Simulation summary

C14 Cr₂Ti was studied in PBEsol, where its density of states within about 0.4 eV of the Fermi level equals 0.753 states/eV per atom.

Within r²SCAN, nickel (spin-restricted) (remark: doubtful) is found to have a density of states within about 0.4 eV of the Fermi level of 2.039 states/eV per atom.

Nb₂Hf₃O₁₀ in I4/mmm (under biaxial strain of -1.2% in the (001) plane) was studied in r²SCAN (remark: doubtful: the average over energy may be far from the value at the Fermi level itself, and can even change the other way), where its density of states within about 0.4 eV of the Fermi level equals 0.544 states/eV per atom.

Within PBEsol, FeGeSi in Ima2 ((110)-layered antiferromagnetic order) (remark: doubtful) is found to have a density of states within about 0.4 eV of the Fermi level of 0.808 states/eV per atom.

InLiO in C2/m was studied in PBE, where its density of states within about 0.4 eV of the Fermi level equals 0.137 states/eV per atom.

Within PBEsol, AlFe₂O₄ spinel (under biaxial strain of +0.75% in the (111) plane) is found to have a density of states within about 0.4 eV of the Fermi level of 0.452 states/eV per atom, a spin polarisation near the Fermi level of -67.51 %, a largest spin moment on one atom of 3.829 μB, an energy relative to the unstrained cell of 0.830 meV/atom and a mean in-plane stress, positive in tension of 2.279 GPa.

Within r²SCAN, Ni₅Pd₃Ge₂Si₂ in P3m1 is found to have a density of states within about 0.4 eV of the Fermi level of 0.413 states/eV per atom.

Within rev-vdW-DF2, CsTeSeO₆ in Imma is found to have a density of states within about 0.4 eV of the Fermi level of 0.092 states/eV per atom.

Sn₄CuFe₆ in R3̄m was studied in LDA, where its density of states within about 0.4 eV of the Fermi level equals 0.740 states/eV per atom, its spin polarisation near the Fermi level equals -31.08 % and its largest spin moment on one atom equals 2.010 μB.

Within WC, MoVSSeTe₂ in P3m1 (P = 1 GPa) is found to have a density of states within about 0.4 eV of the Fermi level of 0.371 states/eV per atom, a spin polarisation near the Fermi level of -21.66 % and a largest spin moment on one atom of 0.647 μB.

Within LDA, Sn₅Ge₇ in P3 is found to have a density of states within about 0.4 eV of the Fermi level of 0.140 states/eV per atom.

Within PBE, VMo₂WSe₈ in Pmm2 (lattice fixed to that of WMo₂VS₈) (remark: doubtful) is found to have a density of states within about 0.4 eV of the Fermi level of 0.285 states/eV per atom.

SnSi₅C₃Ge₃ in P3m1 (uniaxial [0001] strain of +1%, laterally clamped) was studied in GFN1-xTB (tight binding), where its density of states within about 0.4 eV of the Fermi level equals 0.107 states/eV per atom, its energy relative to the unstrained cell equals 1.189 meV/atom and its uniaxial stress, positive in tension equals 2.146 GPa.

Within PBEsol, B₇N₄P₃ in R3m (+1.5% biaxial strain parallel to (0001), zero out-of-plane strain) is found to have a density of states within about 0.4 eV of the Fermi level of 0.035 states/eV per atom, an energy relative to the unstrained cell of 5.796 meV/atom and a mean in-plane stress, positive in tension of 7.730 GPa.

PtCo₄Si₁₀ in C2/m was studied in r²SCAN, where its density of states within about 0.4 eV of the Fermi level equals 0.263 states/eV per atom.

CuCr2S4 in Fd-3m (started as Fd-3m) was studied in MS2, where its density of states within about 0.4 eV of the Fermi level equals 0.367 states/eV per atom, its spin polarisation near the Fermi level equals 62.42 %, its largest spin moment on one atom equals 2.819 μB and its energy relative to the I41/amd structure equals 0.000 meV/atom.

Within PBEsol, Sb₂S in Cmce (P = 6 GPa) is found to have a density of states within about 0.4 eV of the Fermi level of 0.460 states/eV per atom.

ditungsten carbide in Pbcn (uniaxial [001] strain of +1.6%, laterally clamped) was studied in PBEsol, where its density of states within about 0.4 eV of the Fermi level equals 0.477 states/eV per atom, its energy relative to the unstrained cell equals 5.470 meV/atom and its uniaxial stress, positive in tension equals 8.751 GPa.

Ir₂CoRuSi₈ in P2/m (P = 2.5 GPa) was studied in revTPSS, where its density of states within about 0.4 eV of the Fermi level equals 0.419 states/eV per atom.

Pt₃TiSe₈ in C2/m (+2.4% biaxial strain parallel to (100), zero out-of-plane strain) was studied in rev-vdW-DF2, where its density of states within about 0.4 eV of the Fermi level equals 0.353 states/eV per atom, its energy relative to the unstrained cell equals 13.09 meV/atom and its mean in-plane stress, positive in tension equals 3.970 GPa.

PbSi₅C₃Ge₃ in P3m1 was studied in r²SCAN, where its density of states within about 0.4 eV of the Fermi level equals 0.126 states/eV per atom.

Within PBE+D3(BJ), Sb₁₆Te₃ in R3̄m (under biaxial strain of +3% in the (0001) plane) is found to have a density of states within about 0.4 eV of the Fermi level of 0.250 states/eV per atom, an energy relative to the unstrained cell of 14.46 meV/atom and a mean in-plane stress, positive in tension of 2.508 GPa.

Within PBEsol, Hg₆S₅Se in P3̄m1 (lattice fixed to that of Pb₆S₅Se) (remark: doubtful) is found to have a density of states within about 0.4 eV of the Fermi level of 0.423 states/eV per atom.

Within PBEsol, Ta6MnCoC8 in C2/m (+2% biaxial strain in the (100) plane, other dimensions held) is found to have a density of states within about 0.4 eV of the Fermi level of 0.497 states/eV per atom, an energy relative to the unstrained cell of 18.46 meV/atom and a mean in-plane stress, positive in tension of 14.14 GPa.

Within PBEsol, Ni₇Pd₂Fe₂Mn in P4mm is found to have a density of states within about 0.4 eV of the Fermi level of 0.808 states/eV per atom, a spin polarisation near the Fermi level of -41.48 % and a largest spin moment on one atom of 3.449 μB.

W₃TaS₈ in Pmm2 (P = 2 GPa) was studied in PBE+D3(BJ), where its density of states within about 0.4 eV of the Fermi level equals 0.217 states/eV per atom.

BaMoP2O8 in C2/m (+2% uniaxial strain along [001], other dimensions held) was studied in LDA (remark: doubtful), where its density of states within about 0.4 eV of the Fermi level equals 0.259 states/eV per atom and its spin polarisation near the Fermi level equals 89.58 %.

Within PBE, Ir₃La in R3̄m (under biaxial strain of +1.6% in the (0001) plane) (remark: doubtful: the average over energy may be far from the value at the Fermi level itself, and can even change the other way) is found to have a density of states within about 0.4 eV of the Fermi level of 0.880 states/eV per atom.

palladium diantimonide in Pa3̄ was studied in r²SCAN (remark: doubtful), where its density of states within about 0.4 eV of the Fermi level equals 0.250 states/eV per atom.

SnSi5C4Ge2 in P3m1 (+1% biaxial strain in the (10-10) plane) was studied in GFN1-xTB (tight binding), where its density of states within about 0.4 eV of the Fermi level equals 0.102 states/eV per atom, its energy relative to the unstrained cell equals 2.556 meV/atom and its mean in-plane stress, positive in tension equals 2.519 GPa.

Al₄Ni₁₅ in P4/mmm was studied in PBEsol, where its density of states within about 0.4 eV of the Fermi level equals 1.006 states/eV per atom, its spin polarisation near the Fermi level equals -28.93 % and its largest spin moment on one atom equals 0.561 μB.

Within PBEsol, Al₇NiPt₂Ru₄ in P4mm (+1.2% uniaxial deformation along [110]) is found to have a density of states within about 0.4 eV of the Fermi level of 0.449 states/eV per atom, an energy relative to the unstrained cell of 1.713 meV/atom and a uniaxial stress, positive in tension of 3.468 GPa.